GGA-PBEsol run on Co₃InN (space group Pm3̄m) finished: net spin moment = 0.52 Bohr magnetons per atom
HSE06 run on cobalt(II) tellurite(001) slab (space group Pnma), 10.5 Å film (remark: not the ground state; doubtful: the result may have an error that comes from the set-up or the analysis) finished: largest atomic spin magnetic moment = 2.649 Bohr magnetons
GGA-PBEsol run on 1T-chromium ditelluride (space group P3̄m1), 2D form, 1 layer finished: electronic density of states near the Fermi level (within about 0.2 eV) = 0.670 states/eV per atom, electron spin polarization in an energy window around EF = 70.56 %, largest atomic spin magnetic moment = 2.639 Bohr magnetons
HISS run on MgPb3S3Se (space group Cm), (010) surface, 4.1 Å film finished: calculated minimum direct band gap = 3.152 eV